Simulation summary

r2SCAN+rVV10 gives acetylacetone (enol) adsorbed on Si(100)-(2×1), with one Br on each dimer atom (not dissociated, surface concentration 0.85E14 cm-2) a net Bader charge of the adsorbate of 0.01 e and a shift in the local vacuum level above the surface upon adsorption of -0.19 eV. r2SCAN+rVV10 gives a surface Ru atom (bonded to 9 Ru, and to O of the adsorbate; 0.1 Å above the adsorbate-free surface's top heavy atom) beside intact adsorbed Hf(MeCp)2Me(OMe) on clean Ru(0001) surface (adsorption density 0.63 nm⁻²) (remark: partly dissociated, with a bond stretched by over 18%; at best metastable, as a reacted form is lower) a lower end of the Ru–Ru bond-length range of 2.60 angstrom, a largest bonded Ru–Ru distance of 2.89 angstrom and a d(Ru–O_ads) of 2.17 angstrom. r2SCAN with HSE06 band edges predicts that Zr at the Nb position in B-Nb2O5 (best-case growth conditions for incorporation, μ_Zr = -9.04 eV and μ_Nb = -7.36 eV with the elemental standard states as zero) (remark: not checked against measurements) has a formation energy at the VBM for charge state +1 of 0.89 eV. HSE06-D3(BJ) on r2SCAN+rVV10 geometries predicts that a parallel bilayer of CdI2-type ZnBr2 on ZrS2 midway between AbC AbC and AbC BcA stacking (stacking sequence read from the bottom up, capital letters denote anions, lattice-matched by strain) (remark: not checked against measurements) has a potential step (top vacuum minus bottom vacuum) of 55.7 mV. r2SCAN+rVV10 predicts that a bilayer of GaSe-type Ga2SSe (Se-Ga-Ga-S from the bottom) on HfS2 with its upper layer shifted 5/6 of the cell's long diagonal from AbC CaaC stacking (sites lettered from the bottom, anions in capitals, strained to a common lattice, AbC AbbA is at 1/3) (remark: not checked against measurements) has an energy relative to AbC AbbA stacking of 42.52 meV per unit cell, a spacing of the atomic planes bounding the van der Waals gap of 3.513 angstrom and a potential step (top vacuum minus bottom vacuum) of -144.4 mV. r2SCAN predicts that the recoil ejection of N from the surface of bare TiN(111), ending in Ti (T = 0 K, cell area A = 0.93 nm², outward recoil ⊥ surface, N bound to 6 substrate Ti atoms, height −1.14 Å relative to the topmost atom) has a pre-kick mean N-Ti bond length to the surface of 2.09 angstrom, a QTAIM charge of the kicked N atom prior to the kick of -1.87 e and an average net atomic charge (Bader) per Ti atom bonded to it before the recoil is applied of 1.38 e. r2SCAN predicts that an O atom (bonded to 2 In and 2 Zn; 3.36 Å from the defect) at an O vacancy (charge 0; the missing O was bonded to 2 In and 2 Zn; nearest metals In at 1.5 Å, Zn at 1.8 Å, Zn at 2.2 Å, Ga at 3.0 Å and In at 3.1 Å) in amorphous In-Ga-Zn-O (In:Ga:Zn = 1:1:4) (remark: such values missed their lab check; a learned potential made the glass) has a ¹⁷O NMR quadrupolar coupling parameter C_Q of 1.42 MHz and an asymmetry η_Q of the quadrupole coupling tensor of 0.71. r2SCAN+rVV10 gives a free-standing (100) slab of tetragonal (P42/nmc) Hf0.5Zr0.5O2 with 3 cation layers (Miller indices referred to a 3.6 × 3.6 × 5.2 Å cell, alternating Hf and Zr planes, clean surface) (remark: not checked against measurements; the film left that phase as it relaxed, and what it became depends on the search; the k-mesh can miss a band edge) a depth of the valence band maximum below the higher of the two surface vacuum levels of 7.84 eV and a calculated band gap E_g (counting any surface states) of 4.58 eV.